Calculated properties

At the GGA-PBEsol level, Al4CoIr5 (P4/mmm) (-0.5% biaxial strain in the (001) plane) shows a (001) out-of-plane strain of 0.651 %.